Calculated properties

| Compound | Space group | Case | Method | Tensile surface stress averaged over directions [N/m] |
|---|---|---|---|---|
| D022-TiGa3 | I4/mmm | (101) surface, ending in half a plane of Ga over Ga and Ti | r²SCAN | 1.9 |
| NpAu2Si2 | I4/mmm | (001)-oriented surface, terminated by a half layer of Au over Si | r²SCAN | 0.2 |
| DyRh2Ge2 | I4/mmm | (103) surface, ending in Rh over Ge | r²SCAN | -0.1 |
| Mn4Co5Ga | P4/mmm | (101)-oriented surface, terminated by MnCo over MnCo and CoGa | r²SCAN | 1.6 |
| TbMgCo4 | F-43m | (100)-oriented surface, terminated by a half layer of Mg over 2 Co | r²SCAN | 1.2 |
| AgHg2AlTe4 | I-42m | (110)-oriented surface, terminated by a half layer of Hg over Te | r²SCAN+rVV10 | 0.3 |
| chalcopyrite cadmium tin arsenide | I-42d | (110)-oriented surface, terminated by CdSnAs2 over CdSnAs2 | r²SCAN+rVV10 | 0.7 |
| Ti4AlBi2 | I4/mcm | (100)-oriented surface, terminated by a half layer of Bi over Ti, a half layer of Bi and Ti | r²SCAN | 0.5 |